{"formula": "monoclinic HfO2", "case": "pair made of substitutional tungsten on the hafnium site and substitutional tin on the hafnium site, charge -1, spin 1/2, about C1 symmetry, nucleus: O with 2 Hf at 2.01 to 2.10 Å and 1 Sn at 2.06 Å, 4.61 Å from the atom with the most spin", "xc": "PBEsol on HSE06 geometries", "remark": "this charge is never the stable one; may be spin-contaminated", "¹⁷O A_iso [MHz]": 31.3, "uniaxial hyperfine constant b of the oxygen-17 nucleus (A∥ = a + 2b) [MHz]": 5.16, "eQV_zz/h at the ¹⁷O nucleus [MHz]": -1.67, "spin density integrated over the atom's Voronoi cell [electrons]": -0.033}
{"formula": "theta-Al2O3", "case": "pair made of a missing oxygen atom and substitutional gallium on the aluminum site, charge +1, spin 1/2, on the Al site with 4 O at a mean 1.77 Å and the O site with 3 Al at a mean 1.83 Å, about Cs symmetry, nucleus: O with 4 Al at 1.85 to 2.00 Å, 4.05 Å from the atom with the most spin", "xc": "DD-PBE0 on HSE06 geometries", "remark": "this charge is never the stable one", "¹⁷O A_iso [MHz]": -12.8, "uniaxial hyperfine constant b of the oxygen-17 nucleus (A∥ = a + 2b) [MHz]": -2.38, "spin density integrated over the atom's Voronoi cell [electrons]": 0.018}